First-principles data

Formula	Symmetry	Case	observed	Method	Remark	Result
Sn3Ge3Si	Cm	-	-	optB88-vdW	-	formation energy 0.08 eV per atom
MnZrP (010)	Pnma	5.4 Å film	-	PBEsol+DMFT	-	largest lasting moment of a d shell in the paramagnet 3.007 μB; largest instantaneous moment of a d shell 3.277 μB
Mg2GeO4	I41/amd	magnesium-site titanium (Ti(Mg)), 1 in 8	Mg2GeO4 (spinel, Fd-3m): optical gap = 5.1 eV (film, spectroscopic ellipsometry)	PBEsol	doubtful: the moment doesn't fit the electron count, so bands are partly filled on this k-mesh	theoretical widest gap near the Fermi level 2.678 eV; theoretical gap between filled and empty levels 0.000 eV
SnCuBa	C2/m	-	-	r2SCAN	-	volume 29.9 Å³ per atom
AgIrBa2N	P4/mmm	neutral vacancy on the iridium sublattice (V(Ir)), 30-atom cell, from the pure elements	-	r2SCAN	-	formation energy 2.72 eV
AlCo4Ti5	P4/mmm	-	-	EAM (force field)	doubtful: it relaxed to a cell whose proportions differ from the given one's by over 8%	bulk modulus 119 GPa
Ir3Rh2	I4/mmm	Co substituting for Rh, 1 in 10	-	PBEsol	-	substitution energy 0.25 eV
Cd3SeTe2 (010)	Cc	13.5 Å film	-	HISS	doubtful: it includes the strain energy of another functional's geometry	surface energy 0.31 J/m²
K2Cs2TeSe	Imma	-	-	r2SCAN	-	bulk modulus 14 GPa
PbCdS2	C2/m	-	-	PET-OMat-S (machine-learned potential)	-	formation energy -0.51 eV per atom
rocksalt TaC	Fm-3m	tantalum-site bismuth (Bi(Ta)), 1 in 27	-	r²SCAN+SOC	-	substitution energy 7.94 eV
defect antifluorite CoLi6O4	-	-	-	LDA+U	-	largest spin moment on one atom 2.536 μB
ScLu2YO6	R3	oxygen-site phosphorus (P(O)) (site 1 of 2), 1 in 24	-	r2SCAN	-	net spin moment of the cell 1 μB; largest spin moment on one atom 0.448 μB
BiMnSe2Br (010)	Pnma	8.0 Å film	-	PBEsol	not the ground state	electron affinity 4.29 eV
Co4Zr3Ge4	Immm	-	-	HSE06	-	formation energy -0.48 eV per atom
Bi2ScAgLi2	Cm	-	-	PBEsol	-	theoretical band gap 0.00 eV
Ga3InN4	P3m1	gallium-site cadmium (Cd(Ga)) (site 3 of 6), 1 in 18	-	r2SCAN	-	lattice constant a 3.282 Å; lattice constant c 21.54 Å; mean distance from the doped site to its 4 nearest neighbours 2.214 Å; change in volume per atom 1.444 %
NbTaY2N4O2	Pm	-	-	LAK	-	volume 13.4 Å³ per atom
HgCs2ClBr3 (100)	Immm	8.2 Å film	-	r2SCAN	-	electron affinity 3.79 eV
Nb2CN	P-6m2	nitrogen-site arsenic (As(N)) (site 2 of 2), 1 in 12	-	OFR2	-	density of states within about 0.4 eV of the Fermi level 0.519 states/eV per atom
V2Ta3N5	P-6m2	neutral vacancy on the nitrogen sublattice (v(N)) (site 3 of 3), 40-atom cell, from the pure elements	-	r²SCAN+SOC	-	formation energy 4.85 eV
In3Pt2	P-3m1	-	-	BLYP	-	density of states within about 0.4 eV of the Fermi level 0.275 states/eV per atom
AlWNbTi (110)	P4mm	9.2 Å film	-	r²SCAN+D3(BJ)-ATM	-	density of states within about 0.2 eV of the Fermi level 0.741 states/eV per atom
Zn4IrY	F-43m	neutral yttrium antisite on the zinc site (Y(Zn)), 24-atom cell, from the pure elements	-	PBEsol	-	formation energy 3.38 eV